Simulation summary

At the HISS level, the (110) surface of antifluorite Mg2Ge in Fm-3m (9.0 Å film) shows an electron affinity χ of 3.18 eV.
According to r2SCAN meta-GGA, a neutral Ga-on-Ti antisite (next to 3 As, 3 Ga and 2 Ti) in Ti10Ga3As3 in P-62m (48-atom cell, from the pure elements) has a ΔE_f of 1.74 eV.
According to MS-B86bl, a neutral Sn-on-Se antisite in HfSnSe2Te2 in P-3m1 (24-atom cell, from the pure elements) (remark: doubtful: it includes the strain energy of another functional's geometry) has a ΔE_f of 1.50 eV.
At the HSE06 hybrid DFT level, a neutral hydrogen interstitial defect (H_i) in Au4Tl2S3 in Pmmn (36-atom host supercell) shows a calculated widest gap in the density of states around E_F of 1.676 eV and a calculated energy of the lowest unoccupied state relative to the highest occupied state of 0.000 eV. Measurements on undoped Au4Tl2S3 (phase not stated) find a band gap of 1.63 eV (direct).
At the DFT (PBEsol) level, KLi2AsBr6 in R-3 shows a calculated minimum direct band gap of 3.255 eV.
At the HSE06 hybrid DFT level, the (100) face of CuKO2 in Cmcm (t_film = 6.7 Å) shows a calculated minimum direct band gap of 2.522 eV.
According to HSE06 hybrid DFT, the (101) face of Al2BaTe4 in P4/nbm (t_film = 10.5 Å) has an average distance from each atom to its closest neighbor of 2.689 Å, a distance between the top and bottom atomic planes of the slab of 9.558 Å and a min. internuclear distance of 2.451 Å.
According to DFT (PBEsol), a neutral Se interstitial in ZnInGaSe3Te in P1 (35-atom cell, from the pure elements) has a ΔE_f of 1.24 eV.
At the PET-OMat-S (machine-learned potential) level, Ni2CoMn in I4/mmm shows a bulk modulus B_0 of 154 GPa.
According to DFT-LDA, a neutral antimony-on-indium antisite (Sb_In) (site 3 of 3) in ordered In0.75Al0.25P0.25Sb0.75 in Pmm2 (32-atom host supercell) has a calculated energy of the lowest unoccupied state relative to the highest occupied state of 0.000 eV.
According to PET-OMat-S (machine-learned potential), silicon replacing phosphorus (Si_P) in LaPS in Pnma (sublattice concentration 1/8) has a ΔE_sub of 1.00 eV.
According to HISS, phosphorus replacing tellurium (P_Te) in CuSc4Te in P2_1/m (doped with 25% phosphorus) has a DOS within ~0.4 eV of E_F of 0.610 states/eV per atom.
At the HISS+SOC level, TlAgLi2Cl6 in R3 shows a calculated energy of the lowest unoccupied state relative to the highest occupied state of 3.247 eV.
According to DFT-LDA, ZnCs2Cl5 in P4/mmm has an enthalpy of formation of -1.74 eV per atom.
At the HSE06 hybrid DFT level, NiPt3Se8 in R-3m shows a DOS within ~0.4 eV of E_F of 0.086 states/eV per atom.
At the DFT (PBEsol) level, the (11-20) surface of Pd2AuSi4 in R-3m (9.7 Å film) shows a work function Φ of 4.62 eV.
At the DFT-LDA level, Cd substituting for Bi in Y2Ge2Bi in P4/mbm (1 in 6) shows a DOS within ~0.4 eV of E_F of 0.489 states/eV per atom.
According to BLYP, AlTaY in P4/nmm has a DOS within ~0.4 eV of E_F of 0.924 states/eV per atom.
According to r2SCAN meta-GGA, a neutral sulfur-on-selenium antisite (S_Se) (site 4 of 4) in Ge6SSe4Te in P3m1 (36 atoms per supercell, pure elements as reference) has a ΔE_f of 0.01 eV.
At the r2SCAN meta-GGA level, iridium replacing rhodium (Ir_Rh) in PtRhV6 in Pm-3 (sublattice concentration 1/4) shows a DOS within ~0.4 eV of E_F of 1.022 states/eV per atom.
At the DFT-LDA level, Hf3S3Se2Te in Cm shows a DOS within ~0.2 eV of E_F of 0.098 states/eV per atom.
At the HSE06 hybrid DFT level, the (100) face of PtFe3 in I4/mmm (t_film = 3.7 Å) (remark: doubtful: it includes the strain energy of another functional's geometry) shows a surface energy of 1.91 J/m^2.
According to HSE06 hybrid DFT, aluminum replacing indium (Al_In) in In3Sc10Te3 in P-62m (sublattice concentration 1/6) has a ΔE_sub of 0.10 eV.
According to DFT (PBEsol), RhZr2Mg in P4mm has a stiffness matrix element C13 of 71.31 GPa, a stiffness matrix element C33 of 123.4 GPa, a stiffness matrix element C44 of 69.34 GPa, a polycrystalline Poisson's ratio ν (Hill average) of 0.271, a longitudinal wave velocity of the polycrystalline aggregate of 5.045 km/s and a v_t (polycrystal) of 2.830 km/s.